optB88-vdW//r2SCAN+rVV10 predicts that the reaction F* + MoCl5 → Cl* + MoFCl4 on amorphous SiO$_2$ with a surface F density of 4.1 nm⁻² (1.45 nm² supercell) (remark: r2SCAN+rVV10 missed its lab check on barriers; one patch of a glass that a learned potential made; the slab has a lower form) has an activation barrier relative to the adsorbed state of 1.21 eV and a transition-state energy relative to the separated reactants of 0.38 eV. r²SCAN gives an O vacancy near the interface of amorphous Al2O3 on amorphous InGaZn4O7 (1.4 Å into the amorphous InGaZn4O7 from interface 2, at a site bonded to 2 In + 2 Zn) (remark: one site in one model; a metastable level in HSE06; the glass itself may hold the carrier; the same calculation in HSE06 missed its lab check) a (+1/0) charge transition level above the VBM of amorphous InGaZn$_4$O$_7$ of 1.06 eV. r2SCAN on r2SCAN+rVV10 geometries predicts that an unsupported 8-cation-layer ZrO$_2$ (110) slab cleaved from the monoclinic P21/c phase (3 HF(ads) per side per cell, cell area 39 Å²) (remark: not checked against measurements) has an E$_{surf}$ (mean of both faces, relative to the crystal and free HF at 0 K) of -0.97 J/m2, a formation energy relative to monoclinic P21/c bulk and gas-phase HF at 0 K of -291.1 meV per cation and a reaction energy per HF taken up by the bare film (negative if exothermic) of -1.972 eV. ωB97M-V/SMD//B3LYP-D4 gives HF-mediated hydrolytic cleavage of the Si–Br bond of SiH$_3$-Br in water (1 M etchant, 3 more waters treated explicitly, associative channel) (remark: this method missed its lab check) a Gibbs energy change ΔG for forming the prereaction complex from the separated reactants at 25 °C of 28.4 kJ/mol, a relative Gibbs energy of the intermediate adduct (25 °C, separated reactants taken as zero) of 13.8 kJ/mol, a ΔG$_{TS2}$ (Si-Br breaking + 2 H transfers, T = 25 °C, relative to the free reactants) of 17.3 kJ/mol and a Gibbs free energy of the product complex relative to the separated reactants at 25 °C of -8.8 kJ/mol. transition-state theory on rev-vdW-DF2//r2SCAN+rVV10 (no better than guessing on published processes) predicts that the initial uptake of RuO4 after the inhibitor butanal (100 Pa; a full layer wherever it stays) on bare Ru(0001) versus methylated amorphous SiO$_2$ (SiOCH model) with 2.8 Si-CH$_3$ per nm² and 1.4 OH per nm² (partial pressure of the precursor: 10 Pa) (remark: this method missed its lab check on sticking probabilities; first steps on ideal surfaces, not a film's selectivity; one patch of a glass that a learned potential made; the slab may have a lower form; this approach missed its lab check on selectivity; uptake on SiOCH may be too low) has a log10 of the uptake rate ratio of Ru(0001) to SiOCH at 150 °C of 12.9, a log10 of the uptake rate ratio of Ru(0001) to SiOCH at 250 °C of 10.4 and a log10 of the uptake rate ratio of Ru(0001) to SiOCH at 350 °C of 8.5. PBEsol gives a random distribution of interstitial carbon in tantalum (Ta) in Im-3m (defect-to-lattice-site ratio 3.0:100) a g(E$_F$), electronic density of states per atom at the Fermi level of 1.1 states/(eV atom). r2SCAN-D4//ωB97X-D3(BJ) predicts that the dissociative (e,2e) ionization of gas-phase MgF(OH) to OH⁺ and neutral MgF (remark: not checked against measurements) has a thermodynamic threshold (T = 0 K) of 17.43 eV. rev-vdW-DF2//r2SCAN+rVV10 predicts that the etch step (*Si)SiCl3 → *SiCl + SiCl2(g) (SiCl2 leaving; once the site has reacted with 2 Cl2) on Cl-terminated Si(100)-(2×1), one Cl per dimer atom (1.18 nm² surface cell) (remark: not checked against measurements; includes the strain of a crowded layer) has a surface reaction energy before product desorption of 0.42 eV. RPBE-D3//r2SCAN+rVV10 gives B$_2$H$_6$ on fluorinated α-Al$_2$O$_3$(0001) with 15.3 bridging F/nm² (non-dissociative adsorption, θ = 0.73 nm⁻²) (remark: not checked against measurements) an adsorption energy, defined as E(adsorbate/surface) − E(surface) − E(free adsorbate) of -0.22 eV. harmonic transition-state theory on r2SCAN+rVV10//rev-vdW-DF2 gives decomposition of adsorbed Co(CO)(NO) to adsorbed Co(CO) and adsorbed NO on Co/Si-terminated CoSi$_2$(110) (remark: the same calculation in rev-vdW-DF2 missed its lab check on barriers) a log10(k$_f$/s⁻¹) at 200 °C of 10.8, a log10(k$_f$/s⁻¹) at 300 °C of 11.1, a log10(k$_f$/s⁻¹) at 400 °C of 11.4 and a log10 k$_b$ (s⁻¹ per site, unit coverages) at 300 °C of 1.6. binary-encounter-Bethe (BEB) theory on Hartree-Fock orbitals with an ωB97M-V threshold gives gaseous ZrCl2(OH) (name: dichloro(hydroxo)zirconium) (remark: not checked against measurements; Hartree-Fock's electronic state may differ from DFT's) a maximum total EI cross section of 12.1 Å² and an electron energy at which the ionization cross section peaks of 74 eV. ωB97M-V//ωB97X-D3(BJ) predicts that the gas-phase dissociation WCl5(NHMe)⁺ → WCl5 + NHMe⁺ (rearranged) (remark: not checked against measurements; far from the other functionals; the ion is at best metastable) has a ΔE$_{diss}$(0 K) of -0.99 eV. HSE06 on r2SCAN geometries gives a Zn atom (bonded to 4 O at 1.94 to 2.19 Å) in amorphous GaZnO_x (Ga/Zn = 1/5) (defect-free, melt-quenched sample 1) (remark: such values missed their lab check; a learned potential made the glass) a ⁶⁷Zn C_Q of 23.7 MHz. r²SCAN gives wurtzite GaN with Zn on 2.08% of the cation sites and O on 2.08% of the anion sites (zero external stress, random alloy modelled by one Ga$_{47}$ZnN$_{47}$O SQS) (remark: not checked against measurements) an a-axis lattice parameter of 3.185 Å and a c-axis lattice constant of 5.187 Å. RPBE on rescaled r2SCAN geometries gives the H-S pair (interstitial H and S off-centre on a vacant Al site) in Al in Fm-3m (108-site supercell, 2.52 Å apart, sharing no host neighbours, H beside 3 Al, S beside 3 Al) (remark: not checked against measurements; takes r2SCAN's k-mesh correction, which is too large for this functional; may include binding to the vacancy beside S) a binding energy of the complex (positive if association is favoured) of 0.319 eV. r2SCAN+rVV10 predicts that GaEt3 adsorbed on bare Ge(100), with buckled dimers (p(2×2)) (coverage 0.78 per nm², intact) (remark: at best metastable, as a reacted form is lower in r2SCAN+rVV10) has a Q$_{Bader}$(adsorbate), net of -0.07 e and a vacuum-level change caused by the adsorbate of -0.12 eV. optB88-vdW//rev-vdW-DF2 gives CH$_3$C(CH)CH$_2$(ads) on W(110) (remark: the same calculation in rev-vdW-DF2 missed its lab check) a ΔE$_f$ [CH$_4$(g)/H$_2$(g) reference] of 1.81 eV. rev-vdW-DF2//r2SCAN+rVV10 predicts that MoO2Cl2 adsorbed on a full inhibitor layer of pyrrole (bound by pyrrole → C4H4N* + ½ H2; 4.6 per nm²) on pristine Mo(110) (1.54 nm² supercell) (remark: not checked against measurements; the adsorbed precursor is ionized, so this holds only at about one per cell) has an adsorption energy of the intact molecule, negative when bound of -0.69 eV. HSE06 at r2SCAN's lattice gives a Si dopant on a Hf site neighboring a Zr dopant on a Hf site (SiHf–ZrHf) in monoclinic hafnium oxide (charge state 0, C1 symmetry) (remark: the structure may be metastable in r2SCAN) an average distance between the defect Si atom and 3 neighboring O atoms of 1.663 Å. CCSD(T)//ωB97X-D3(BJ) gives the unimolecular decomposition of AgCl(N$_2$)(g) to Ag(N$_2$)(g) and Cl(g) (remark: not checked against measurements; a ligand is only loosely held, with no true bond) a D_0 of 3.67 eV. HSE06 gives a Cr dopant on a Ga site (CrGa) in gallium antimonide (GaSb) (chemical potentials referenced to the elemental phases) (remark: an unsure finite-size correction; a hybrid suits this metal reservoir poorly; not checked against measurements) a defect formation enthalpy with the Fermi energy at midgap of 1.33 eV, a defect charge state q (E$_F$ at midgap) of -1 e, a defect formation energy of the 0 charge state for E$_F$ at the valence band edge of 1.49 eV, a defect formation energy of the -1 charge state for E$_F$ at the valence band edge of 1.77 eV and a defect formation energy of the -2 charge state for E$_F$ at the valence band edge of 2.61 eV. r²SCAN gives an H atom (neighbours In at 1.91 Å (which has 5 O), Ga at 1.95 Å (4 O); nearest O at 1.99 and 2.27 Å) at interstitial H (charge 0; as H on metal; nearest metals In at 1.9 Å, Ga at 2.0 Å, Zn at 2.4 Å, In at 3.5 Å and Zn at 3.6 Å) in amorphous InGaZnO_x (In/Ga/Zn molar ratio 3/1/1) (remark: a learned potential made the glass; the structure isn't a minimum in HSE06; this form is never the stable one in HSE06) a ¹H a$_{iso}$ of 655 MHz, a smallest-magnitude eigenvalue of the ¹H hyperfine matrix of 651 MHz, an intermediate-magnitude principal value of the ¹H hyperfine tensor of 655 MHz and a principal ¹H hyperfine coupling constant of greatest magnitude of 659 MHz. rev-vdW-DF2 predicts that substitutional I at the Ir site 4.4 Å below the Al/Ir-terminated IrAl(110) surface (remark: this method missed its lab check on pure metals) has a substitution energy of I for Ir (I referenced to gas-phase HI minus ½ H$_2$, Ir to solid Ir) of 6.70 eV. r²SCAN gives self-trapped holes (a peroxide at charge +2) in amorphous In-Ga oxide (In:Ga = 2:1) (on atoms within a few Å of an O site at the top of the valence band, originally bonded to In at 2.06 Å, In at 2.10 Å, In at 2.28 Å) (remark: a learned potential made the glass; not checked against measurements, and a related check on crystals missed; a single hole may be bound too weakly; one site in one model) a trap depth E$_c$ − E$_t$ (2+/+) of 1.10 eV, a trap depth E$_c$ − E$_t$ (+/0) of 1.28 eV, a trap level E$_t$ − E$_v$ (2+/+) of 0.27 eV and a trap level E$_t$ − E$_v$ (+/0) of 0.10 eV. HSE06 on r2SCAN geometries predicts that a Ga atom (neighbours O at 1.87, 1.88, 1.93, 1.98 and 2.02 Å; nearest metal Ga at 2.82 Å; 2.64 Å from the defect) at interstitial H (charge +1; as a hydroxyl; nearest metals Ga at 2.5 Å, Ga at 2.6 Å, Ga at 2.9 Å, Ga at 3.0 Å and Ga at 3.3 Å) in amorphous Ga2O3 (remark: such values missed their lab check; a learned potential made the glass) has a C_Q(⁷¹Ga) of -13.8 MHz and a quadrupolar asymmetry of 0.11. HSE06 on r2SCAN geometries gives an In atom (bonded to 6 O; 3.64 Å from the defect) at an O vacancy holding two H (charge +2; as one H on metal and a hydroxyl; the missing O was bonded to 3 In and 1 Zn; nearest metals Zn at 1.9 Å, In at 2.1 Å, In at 2.2 Å, In at 2.4 Å and In at 3.6 Å) in amorphous InGaZnO_x (In/Ga/Zn molar ratio 4/1/1) (remark: such values missed their lab check, which had only other elements; a learned potential made the glass) a ¹¹⁵In quadrupole coupling C_Q (eQV_zz/h) of 102 MHz. r²SCAN gives a N vacancy (VN) in aluminum nitride (AlN) (q = +3) (remark: such values missed their lab check, which had only other elements) an initial-state contribution to the Al 2p XPS binding-energy shift from the pristine crystal, averaged over 3 atoms 2.3 Å from the defect centre of 2.11 eV, an Al 2p initial-state CLS (binding-energy scale, perfect-crystal reference) of one atom at a distance of 2.6 Å from the defect centre of 1.73 eV and an Al 2p initial-state CLS (binding-energy scale, perfect-crystal reference) of one atom at a distance of 3.1 Å from the defect centre of 1.48 eV. HSE06 on r2SCAN+rVV10 geometries predicts that Sn-doped orthorhombic Pbcn HfO$_2$ with 18.8% of cation sites doped (zero external stress, random alloy modelled by one Hf$_{26}$Sn$_6$O$_{64}$ SQS) (remark: not checked against measurements) has a ΔE relative to the polar Pca2_1 phase of -73.8 meV per formula unit. RPBE//rev-vdW-DF2 predicts that IrCp(CO)2 adsorbed on Ir(211) (remark: the same calculation in rev-vdW-DF2 missed its lab check; a pose with a barely broken bond is lower; some starts fell apart, so it may be short-lived) has an energy of adsorption (negative = exothermic) of -2.63 eV and a formation energy relative to Ir(s), CH$_4$(g), H$_2$O(g) and H$_2$(g) of 8.07 eV. transition-state theory on r2SCAN+rVV10 gives isopropoxodimethylaluminium adsorbed on TiN(111), with a full layer of O in the places of the next N, and H on one O in three (0.93 nm² cell) (remark: not checked against measurements) an activation energy of non-dissociative desorption at 250 °C (Arrhenius) of 0.60 eV, a log10 of the attempt frequency for molecular desorption in s⁻¹ at 250 °C of 17.9, a lg(k$_{des}$/s⁻¹), molecular desorption, T = 150 °C of 10.7, a lg(k$_{des}$/s⁻¹), molecular desorption, T = 250 °C of 12.1 and a lg(k$_{des}$/s⁻¹), molecular desorption, T = 350 °C of 13.0. PBEsol gives a single Ag adatom on monolayer WSe$_2$ (remark: the same calculation in r2SCAN+rVV10 missed its lab check on metal adatoms) an adsorption energy relative to the free atom (negative = bound) of -0.694 eV. harmonic transition-state theory on rev-vdW-DF2 gives the RhF6 + AlCl3 → RhF5 + AlCl3F reaction with all species adsorbed on Al/Rh-terminated RhAl(110) (remark: this method missed its lab check on barriers; only an estimate, as no saddle converged) a log10 k$_b$ (s⁻¹ per site, unit coverages) at 300 °C of -20.8.